Computed values

Formula & Space group & Theory & Re εr at 633 nm wavelength & Imaginary permittivity ε″ at 633 nm \\
\hline
monoclinic La3CoAg & C2/m, No. 12 & r2SCAN meta-GGA & -5.6 & 21 \\
orthorhombic Sc2Pt2CuZn & Ibam, No. 72 & r2SCAN meta-GGA & -2.8 & 21 \\
tetragonal BaMg2NiZn & P4/mmm, No. 123 & r2SCAN meta-GGA & 8.5 & 17 \\
Sc6Ni5Cu & Cmmm & r2SCAN meta-GGA & -0.77 & 6.8 \\
BaZn9Al4 & I4/mcm & r2SCAN meta-GGA & -15 & 26 \\
tetragonal Sc2Mg8Ag & P4/mmm, No. 123 & r2SCAN meta-GGA & -5.8 & 16 \\
tetragonal HfTaSn & I4/mmm, No. 139 & r2SCAN meta-GGA & 2.2 & 20 \\
orthorhombic CaYAg2Ga4 & Amm2, No. 38 & r2SCAN meta-GGA & -3.0 & 20 \\